DFT results

[PBEsol] aluminium (Al) (Fm-3m, No. 225), (110) facet, 9.9 Å thick: surface energy = 1.18 J/m2 [measured: Al (Fm-3m): mean surface energy 1.08 J/m² (polycrystal)]
[GFN1-xTB (tight binding)] TiPtSe4 (P-3m1, No. 164), tantalum at the titanium position, site fraction 1/4 (remark: doubtful: it relaxed to a cell whose proportions differ from the given one's by over 8%): density of states within about 0.4 eV of the Fermi level = 0.855 states/eV per atom
[r2SCAN+D3(BJ)] Ga4TeSe2S (P3m1, No. 156), germanium at the gallium position (site 2 of 4), site fraction 1/16 (remark: doubtful: the moment doesn't fit the electron count, so bands are partly filled on this k-mesh): net spin moment of the cell = 0.556 μB, largest spin moment on one atom = 0.121 μB
[PBE0] Ba2SrTi3O9 (P4mm, No. 99), gallium at the titanium position (site 3 of 3), site fraction 1/6: computed gap between filled and empty levels = 0.000 eV
[HSE06@PBE] CdPb3O4 (P4mm, No. 99), 2D form, 2L (remark: doubtful): ionization potential = 5.12 eV
[MACE-MPA-0+D3(BJ) (machine-learned potential)] MgZnSe2 (R-3m, No. 166), neutral hydrogen interstitial, 28-atom cell, μi = μi(pure element): formation energy = 0.97 eV
[PBE+D3(BJ)] magnesium indium selenide (MgIn2Se4) (R-3m, No. 166), 2D form, 1 layer thick: electron effective mass = 0.16 m_e
[AM05] HfTiTe2Se2, sheet: work function = 4.96 eV
[PBE] CaF2-type AuIn2, (111) facet, 15.5 Å thick: work function = 3.86 eV
[PBEsol] InGaNAs (R3m, No. 160), (11-20) facet, 7.1 Å thick: ionization potential = 4.46 eV
[PBEsol] CoNiB2 (Amm2, No. 38), (010) facet, 4.3 Å thick: surface energy = 3.25 J/m2
[PBE] elemental silver (Ag) (Fm-3m, No. 225), (001) facet, 10.4 Å thick: mean distance to the nearest neighbour = 2.910 Å, distance between the film's outermost nuclei = 8.216 Å, shortest distance between two atoms = 2.904 Å
[PBEsol] Hf2ZrTiN4 (R3m, No. 160): lattice constant a = 3.145 Å, lattice constant c = 30.73 Å
[r2SCAN+D3(BJ)] Hf2SSe2Te (P3m1, No. 156), iodine at the selenium position (site 2 of 2), with 25% iodine: density of states within about 0.4 eV of the Fermi level = 0.244 states/eV per atom
[PBE+rVV10L] HfZrGe2O8 (I-4, No. 82), phosphorus at the oxygen position (site 1 of 2), site fraction 1/16 (remark: doubtful: it includes the strain energy of another functional's geometry): substitution energy = 6.61 eV
[PET-MAD-S 1.6 (machine-learned potential)] BaAg2SnSe4 (I222, No. 23), (010) facet, 11.6 Å thick: surface energy = 0.25 J/m2